DFT results

formula & system & functional & remark & result \\
\hline
a free-standing (110) film of 8 cation layers cut from polar orthorhombic (Pca21) Hf0.5Zr0.5O2 & polar axis c, Hf and Zr in alternate planes, with 1 HCl taken up on each face per 37 Å² cell & r2SCAN+rVV10 & not checked against measurements & effective coordination number in cation layer 1 (counted from the surface, mean of both faces) 5.9; effective coordination number in cation layer 2 (counted from the surface, mean of both faces) 6.6; effective coordination number in cation layer 3 (counted from the surface, mean of both faces) 6.8; effective coordination number in cation layer 4 (counted from the surface, mean of both faces) 6.8 \\
free-standing ZrO₂ slab (parent phase: polar orthorhombic Pca21, orientation: (111), cation layers: 5) & polar axis along c, under +1.5% biaxial strain, 1 OH⁻ adsorbed on the positive surface and 1 H⁺ on the negative surface per 47 Å² cell & r2SCAN+rVV10 & not checked against measurements & effective coordination number in cation layer 1 (counted from the polarization's positive face) 5.7; effective coordination number in cation layer 2 (counted from the polarization's positive face) 6.6; effective coordination number in cation layer 3 (counted from the polarization's positive face) 6.7; effective coordination number in cation layer 4 (counted from the polarization's positive face) 6.7; effective coordination number in cation layer 5 (counted from the polarization's positive face) 5.7 \\
substrate-free ultrathin HfO₂ film (polar orthorhombic Pmn21 parent phase, (011) orientation, 5 cation layers) & indexed to lattice parameters 3.4, 5.1 and 3.8 Å, clean slab, sides designated by its bulk-truncated polarization & r2SCAN+rVV10 & not checked against measurements; the film left that phase as it relaxed, and what it became depends on the search & effective coordination number in cation layer 1 (counted from the polarization's positive face) 5.8; effective coordination number in cation layer 2 (counted from the polarization's positive face) 6.7; effective coordination number in cation layer 3 (counted from the polarization's positive face) 6.7; effective coordination number in cation layer 4 (counted from the polarization's positive face) 6.7; effective coordination number in cation layer 5 (counted from the polarization's positive face) 5.8 \\